Simulation summary

With DFT (PBE), we obtain for Ge1 Si1 in Pmma, #51 an energy relative to the Cm structure of -0.20 meV/atom.